First-principles data

formula	system	functional	remark	calculated mean energy of the lowest Sn p level in the gap (above the valence band edge) [eV]	calculated bottom of the lowest Sn p level in the gap (above the valence band edge) [eV]	calculated top of the lowest Sn p level in the gap (above the valence band edge) [eV]	filling of the lowest Sn p level in the gap [%]	share on Sn of the lowest Sn p level in the gap [%]
4H-SiC (P63mc) doped with 7.6×10²⁰ cm⁻³ Sn (1.56% of the C sublattice)	neutral dopant in a periodic supercell, hexagonal site with 4 Si neighbors, undoped r2SCAN lattice parameters, 3m site symmetry, without SOC	HSE06 on r2SCAN geometries	not checked against measurements; another form is close in energy, and other methods may prefer it	0.660	0.62	0.71	100	34